We ran transition-state theory on HSE06-D3(BJ)//r2SCAN+rVV10 on the etch step Br2(g) → Br (on a further Si) + Br (on a further Si), with the surface's Si-Si parted, and Si-H formed (the first reaction of Br2 near the Ge-Si back bond of (*Si)GeBr3) on Si(111), with one H on each top Si atom (1.15 nm² cell) (remark: r2SCAN+rVV10 missed its lab check on barriers; another bond may react more easily) and found that its log10(r/s⁻¹) for barrier crossing per vacant site from the gas at 1 Torr and 25 °C is -8.4, its log10(r/s⁻¹) for barrier crossing per vacant site from the gas at 1 Torr and 250 °C is -4.0, its log10(r/s⁻¹) for barrier crossing per vacant site from the gas at 1 Torr and 600 °C is -1.6, its base-10 logarithm of the first-order rate constant in s⁻¹ for reaction of the adsorbed reactant at 25 °C is -5.2, its base-10 logarithm of the first-order rate constant in s⁻¹ for reaction of the adsorbed reactant at 250 °C is 2.1 and its base-10 logarithm of the first-order rate constant in s⁻¹ for reaction of the adsorbed reactant at 600 °C is 6.0. When the etch step (*O)3SiF + HF(g) → (*O)2SiF2 + *OH (HF breaking the Si-O back bond) on α-cristobalite SiO2(101) with 4.9 × 10¹⁴ NH2 cm⁻² (lateral cell size: 1.63 nm²) is calculated with transition-state theory on HSE06-D3(BJ)//r2SCAN+rVV10 with a CCSD(T) cluster correction (remark: r2SCAN+rVV10 missed its lab check on barriers; the surface is metastable, as it has a lower form), the log10(r/s⁻¹) for barrier crossing per vacant site from the gas at 1 Torr and 25 °C is -14.8, the log10(r/s⁻¹) for barrier crossing per vacant site from the gas at 1 Torr and 250 °C is -7.4, the log10(r/s⁻¹) for barrier crossing per vacant site from the gas at 1 Torr and 600 °C is -3.4, the base-10 logarithm of the first-order rate constant in s⁻¹ for reaction of the adsorbed reactant at 25 °C is -14.5, the base-10 logarithm of the first-order rate constant in s⁻¹ for reaction of the adsorbed reactant at 250 °C is -3.0 and the base-10 logarithm of the first-order rate constant in s⁻¹ for reaction of the adsorbed reactant at 600 °C is 3.1. We ran transition-state theory on RPBE//r2SCAN+rVV10 on the etch step (*N)SiCl3 + HCl(g) → *NH + SiCl4(g) (HCl breaking the last Si-N back bond; once the site has reacted with 2 HCl) on β-Si3N4(0001) slab covered with 6.0 Cl/nm² and 6.0 NH/nm² (lateral cell size: 1.50 nm²) (remark: r2SCAN+rVV10 missed its lab check on barriers; includes the strain of a crowded layer) and found that its log10(r/s⁻¹) for barrier crossing per vacant site from the gas at 1 Torr and 25 °C is -27.2, its log10(r/s⁻¹) for barrier crossing per vacant site from the gas at 1 Torr and 250 °C is -14.6 and its log10(r/s⁻¹) for barrier crossing per vacant site from the gas at 1 Torr and 600 °C is -7.7. When the reaction O-H* + SiH2Cl2 → O-SiH2Cl* + HCl (first ligand exchange) on Ge(100)-(2×1), OH + H on every dimer, non-alternating (all OH on the same side of the dimer row) (1.28 nm² simulation cell) is calculated with transition-state theory on ωB97M-V//r2SCAN+rVV10 with a CCSD(T) cluster correction (remark: r2SCAN+rVV10 missed its lab check on barriers), the log10(rate/s⁻¹) per free site from the gas at 1 Torr, 100 °C is 3.5, the log10(rate/s⁻¹) per free site from the gas at 1 Torr, 200 °C is 2.8, the log10(rate/s⁻¹) per free site from the gas at 1 Torr, 300 °C is 2.5, the log10(rate/s⁻¹) per free site from the gas at 1 Torr, 400 °C is 2.2, the log₁₀ of the first-order rate constant for reaction from the adsorbed state, in s⁻¹, at 100 °C is 10.1 and the log₁₀ of the first-order rate constant for reaction from the adsorbed state, in s⁻¹, at 200 °C is 10.6.